First-principles data

DFT-LDA predicts that wurtzite AlN with Sc on 41.7% of the cation sites, with the dopants confined to every second basal plane (stress-free, Al28Sc20N48 cell) (remark: the same calculation in r2SCAN+rVV10 missed its lab check) has a thickness coupling coefficient kt² of 19.5 %.
r2SCAN meta-GGA gives a free-standing [100] NW (diameter 1.21 nm) of Si2 Ti1 (space group Fddd, #70) (with a the shortest axis and c the longest, 39 atoms per repeat, as Ti13Si26, 300 K, current along the wire) (remark: not checked against measurements; partly reconstructed from the ideal cut) a G_ball of 5.07 G₀, a Sharvin conductance per unit cross section G_Sh/A of 0.344 ×10¹⁵ S/m², a ballistic conductance per unit area normalised by its bulk value of 0.514 and a σ/σ_bulk in the constant relaxation time approximation with τ = τ_bulk of 0.193.
r2SCAN+rVV10 predicts that the added Cu atom (originally bonded to 3 Cu) carrying 1 Cl and 1 NH3 on adatom on Cu(111) (1.37 nm² cell) (remark: a state may be metastable) has a Bader net atomic charge (NAC) of Cu of 0.41 e, a total ligand charge by Bader partitioning of -0.47 e, a Δz of the Cu atom (positive outward) of 0.05 Å, a shortest Cu–surface bond length of 2.40 Å and a remaining surface coordination of the Cu atom, ligands excluded of 3.
optB88-vdW//r2SCAN+rVV10 predicts that bis(ethylbenzene)molybdenum adsorbed on a full inhibitor layer of trimethoxy(propyl)silane (bound by Si(nPr)(OMe)3 → SiC5H13O2* + CH2O* + ½ H2; 2.0 per nm²), less one molecule per cell, on bare molybdenum(110) (1.54 nm² cell) (remark: not checked against measurements) has an E_ads of the molecule (negative = bound) of -1.24 eV.
ωB97M-V/SMD//B3LYP-D4 predicts that the third intermediate in the aqueous cleavage of the Si-N bond of Si(NH2)3-NHSiH3 (a cluster model of silicon nitride) by water (helped by HF) (3 further explicit waters, etchant at 1 mol/L, associative path; at this point: adduct) has a Wiberg bond index of the Si–N bond to the leaving group of 0.41, an IAO charge on the central Si atom of 1.73 e, a leaving-nitrogen IAO charge of -0.94 e and a Si-O Wiberg bond order (new bond) of 0.71.
r2SCAN meta-GGA gives SiGe (F-43m) with a substitutional indium concentration of 1.5×10²¹ cm⁻³ (6.25% of the germanium sublattice) (ordered alloy, periodic array of neutral dopants, at the undoped r2SCAN lattice) (remark: not checked against measurements) a SOC correction to E_V − E_F in a rigid-band model of the pristine host at equal hole density of 0.056 eV.
HSE06 hybrid DFT gives V(Si) in N2 O1 Si2 (space group Cmc2₁, #36) (charge +1, spin 1/2, about C1 symmetry, nucleus: Si with 1 O at 1.64 Å and 3 N at 1.70 to 1.72 Å, 1.64 Å from the atom with the most spin) (remark: the state is in doubt; the isotropic part lacks core polarization) a ²⁹Si principal hyperfine coupling constant (smallest in magnitude) of 39.1 MHz, a median-magnitude eigenvalue of A(²⁹Si) of 41.3 MHz and a largest-magnitude principal value of the ²⁹Si hyperfine tensor of 43.4 MHz.
HSE06 on r2SCAN geometries predicts that a Zn atom (neighbours O at 1.94, 1.95 and 2.01 Å; nearest metal Zn at 2.90 Å; 3.78 Å from the defect) at an O vacancy holding one H (charge 0; as H on metal; the missing O was bonded to 1 Ga and 3 Zn; nearest metals Zn at 1.7 Å, Zn at 1.9 Å, Zn at 2.3 Å, Ga at 2.7 Å and Zn at 3.3 Å) in amorphous Ga-Zn-O with Ga:Zn = 1:2 (remark: a learned potential made the glass; this form is never the stable one in HSE06) has a s-projected atomic spin population (PAW sphere) of 0.028 electrons, a p-projected spin density integrated over the atomic PAW sphere of 0.027 electrons and a local d spin magnetization in the PAW sphere of 0.006 electrons.
HSE06 hybrid DFT predicts that missing oxygen atom in amorphous In-Ga oxide with an In-to-Ga atomic ratio of 1:1 (mean over sites, Fermi level at the conduction band minimum, against ½O2) (remark: a learned potential made the glass; not checked against measurements) has a formation energy in charge state +2 of 3.04 eV.
rev-vdW-DF2//r2SCAN+rVV10 predicts that the reaction SiH2Cl2(g) → SiHCl2* + H* (dissociative adsorption) at neighbouring atoms of two dimers in one row (bare Ge and bare Ge) on clean Si(001)-2×1 (2.36 nm² cell) (remark: not checked against measurements; a state with two lone dangling bonds may have a lower, spin-polarized form) has an overall reaction energy, from the separated reactants to the product of -1.20 eV.
transition-state theory on optB88-vdW//r2SCAN+rVV10 predicts that the reaction O-H* + Ru(EtCp)2 → O-Ru(EtCp)* + EtCpH (Ru(EtCp)2 = bis(ethylcyclopentadienyl)ruthenium) at a full inhibitor layer of HCOOH (bound by HCOOH + OH* → CHO2* + H2O; 4.1 per nm²), less one molecule per cell, on a-SiO₂ with an OH site density of 4.1 sites/nm² (1.45 nm² cell, gas at 10 Pa) (remark: not checked against measurements; from a constrained structure, not a true saddle; one patch of a glass that a learned potential made; the slab has a lower form; with estimated vibrations) has a log10 of the net rate per site in s⁻¹ at 150 °C, for this reaction in the absence of competing ones of -24.1, a log10 of the net rate per site in s⁻¹ at 250 °C, for this reaction in the absence of competing ones of -20.2 and a log10 of the net rate per site in s⁻¹ at 350 °C, for this reaction in the absence of competing ones of -17.4.
binary-encounter-Bethe (BEB) theory on Hartree-Fock orbitals with an ωB97M-V threshold predicts that gaseous HfF4 (name: hafnium tetrafluoride) (remark: not checked against measurements; its ionization threshold is unsure; Hartree-Fock's electronic state may differ from DFT's) has a maximum total electron ionization cross section σ_max of 7.08 Å² and a position of the maximum in the electron ionisation cross-section of 122 eV.
r2SCAN with semicore states predicts that an In atom (bonded to 5 O at 2.06 to 2.27 Å) in amorphous InGaZnO₄ cooled from the melt at 270 K/ps (defect-free, quenched sample 5) (remark: such values missed their lab check, which had only other elements; a learned potential made the glass) has a ¹¹⁵In quadrupolar coupling constant C_Q of -98 MHz.
HSE06 hybrid DFT gives a nearest-neighbor V(Zn)–Hᵢ pair in wurtzite ZnO (charge +1, spin 1, about Cs symmetry, nucleus: O with 4 Zn at 1.95 to 1.98 Å, 3.04 Å from the atom with the most spin, mean of 2 alike) a ¹⁷O Fermi contact term of -1.88 MHz, an axial component of the ¹⁷O hyperfine tensor, (A∥ − A_iso)/2 of -3.00 MHz, a nuclear quadrupole coupling constant of ¹⁷O of -0.67 MHz, a η of 0.27, a Voronoi atomic spin population ρ of 0.032 electrons and a s-projected spin magnetization within the atom's PAW sphere of 0.001 electrons.
DD-PBE0 gives an H-occupied O vacancy in amorphous In-Ga oxide with In:Ga = 2:1 (mean over sites, Fermi level at the conduction band minimum, against ½O2 and ½H2) (remark: a learned potential made the glass; not checked against measurements) a formation energy in charge state +1 of 3.21 eV.
TASK on r2SCAN geometries gives 4H-SiC (P63mc) with As on 0.781% of the Si sites (3.8×10²⁰ cm⁻³) (periodic array of neutral dopants, site beside 4 C (quasi-cubic), at the undoped r2SCAN lattice, site symmetry 3m, no spin-orbit coupling) (remark: not checked against measurements; another form is close in energy, and other methods may prefer it) a band velocity renormalization v/v_undoped at the Fermi surface (corrected for Brillouin-zone folding) of 0.97, a spectral weight of the unfolded band at the Fermi surface of 95 %, a contribution of arsenic orbitals to the band on the Fermi surface (FS) of 2.5 % and a projection of the pristine host band onto the atom the dopant replaces, at the Fermi surface of 0.4 %.
scalar-relativistic LDA gives the sodium–platinum neutral-atom pair in isolation (lowest electronic state found, spin-unrestricted) (remark: unlike r2SCAN's) a number of spin-up minus spin-down electrons with the atoms 0.7 Å apart of 3.
LAK on r2SCAN geometries predicts that an O atom (bonded to 1 In and 3 Zn; to 1 In and 2 Zn without the defect; 2.84 Å from the defect) at an O vacancy holding two H (charge +2; as one H on metal and a hydroxyl; the missing O was bonded to 1 In and 3 Zn; nearest metals Zn at 2.0 Å, Zn at 2.3 Å, Zn at 2.4 Å, In at 2.4 Å and Zn at 3.2 Å) in amorphous In-Zn-O with In:Zn = 1:3 (remark: such values missed their lab check; a learned potential made the glass) has a C_Q (e²qQ/h) of ¹⁷O of 3.17 MHz.
DFT-LDA gives layered hexagonal Al₀.₆₇Sc₀.₃₃N doped with 12.5 cat% Gd, held flat (stress-free, one quasi-random Al26Sc16Gd6N48 cell) (remark: not checked against measurements) a ΔE relative to wurtzite of 73.3 meV per formula unit.
HSE06 on r2SCAN+rVV10 geometries predicts that an antiparallel bilayer of BN in Ab Ba stacking (sites lettered from the bottom, anions in capitals) (remark: not checked against measurements; the conduction edge is a shallow state that may depend on the vacuum's width) has a CBM energy at the Γ point referenced to the top-surface vacuum level of -0.809 eV, a share of the CBM partial charge density in layer 1 from the bottom of 50 % and a share of the CBM partial charge density in layer 2 from the bottom of 50 %.
HSE06 + Boltzmann transport with a constant relaxation time predicts that As1 Ba1 Pd1 (space group P6̄m2, #187) (r2SCAN structure) (remark: the same calculation in r2SCAN missed its lab check on Hall coefficients for a constant mean free path; without dispersion, so weakly bound layers or chains may lie too far apart; so anisotropic that a polycrystal's value can lie far from the mean) has a weak-field ordinary Hall coefficient at 295 K with the magnetic field along the a axis of 3.68 ×10⁻¹⁰ m³/C, a low-field ordinary Hall coefficient R_H at 295 K for B ∥ c of 4.94 ×10⁻¹⁰ m³/C and a low-field ordinary Hall constant at 295 K, averaged over field directions (positive if hole-like) of 4.10 ×10⁻¹⁰ m³/C.
LC-ωPBE-D3(BJ)/SMD//B3LYP-D4 with no outer waters predicts that the displacement of 2 H₂O from aqueous [La(H₂O)₉]³⁺ by one H₃SiO₄⁻ anion to form [La(H₃SiO₄)(H₂O)₇]²⁺ (ligand, in any protonation state: silicate) (remark: the same calculation in ωB97M-V/SMD missed its lab check; the method's mean absolute error on like measurements is 8.8 log units) has a binding constant expressed as log10 K at 25 °C of 9.7.
ωB97M-V//ωB97X-D3(BJ) gives gaseous RuH3⁻ (anion of: ruthenium trihydride) (remark: a ground state's spin is unsure) a spin multiplicity of the ground state of 1.
HSE06 (relaxed in HSE06) predicts that nitrogen incorporated in place of oxygen in the amorphous In₂O₃ network (at an O site originally bonded to In at 2.15 Å, In at 2.17 Å, In at 2.20 Å, In at 2.33 Å) (remark: a learned potential made the glass; not checked against measurements, and a related check on crystals missed; one site in one model) has an O-vacancy filling reaction energy vs. ½N₂ (q_empty = 0, q_filled = -1, E_F at CBM, favorable below zero) of 0.90 eV.